With DFT (r2SCAN), we obtain for AgCO$_{2}$N$_{6}$ [P2/c, No. 13] a mean electron mass of 9.90 electron masses.
Calculations on Cs$_{2}$TcCl$_{5}$F [I4mm, No. 107] with r2SCAN+rVV10 yield a field gradient Vzz (Cs) of 3.50 ×10²¹ V/m², a field gradient's asymmetry (Cs) of 0.04, a quadrupole coupling size (Cs) of 0.290 MHz, a highest NQR line (Cs) of 0.062 MHz, a field gradient Vzz (Tc) of -3.90 ×10²¹ V/m² and a field gradient's asymmetry (Tc) of 0.00.
With DFT (r2SCAN), we obtain for Ti5Si2Bi2 [Cmce] an electrons per atom (filled shells, Bi 6p) of 3.7 and a band centre from the Fermi level (filled shells, Bi 6p) of -3.28 eV.
With DFT (r2SCAN), we obtain for KTl$_{2}$PuF$_{6}$ [C2/m, No. 12] a volume of 20.5 Å³ per atom.
With DFT (r2SCAN), we obtain for Ba3Ca2Au4Zn2 [P-3m1] a field gradient Vzz (Ca) of 1.20 ×10²¹ V/m², a field gradient's asymmetry (Ca) of 0.00, a quadrupole coupling size (Ca) of 1.18 MHz, a highest NQR line (Ca) of 0.254 MHz, a field gradient Vzz (Zn) of 7.98 ×10²¹ V/m² and a field gradient's asymmetry (Zn) of 0.00.
With DFT (r2SCAN), we obtain for NaCdVO$_{4}$ [Cmcm, No. 63] a field gradient Vzz (V) of -0.72 ×10²¹ V/m², a field gradient's asymmetry (V) of 0.08, a quadrupole coupling size (V) of 0.901 MHz and a highest NQR line (V) of 0.193 MHz.
With r2SCAN shifted to the HSE06 gap, we obtain for SrGe$_{7}$N$_{10}$ [Pc, No. 7] a refractive index at 589 nm (at 31° from c) of 2.10, a refractive index at 589 nm (along b) of 2.12 and a refractive index at 589 nm (at 15° from a) of 2.13.
With r2SCAN+rVV10, we obtain for SrScSb [P4/nmm, No. 129] a plasma frequency of 1.96 eV, a rms Fermi velocity of 2.72 ×10⁵ m/s, a resistivity times mean free path of 40.2 ×10⁻¹⁶ Ω m², a lowest plasma frequency of 1.24 eV, a highest plasma frequency of 2.23 eV and a resistivity times mean free path along best axis of 32.6 ×10⁻¹⁶ Ω m².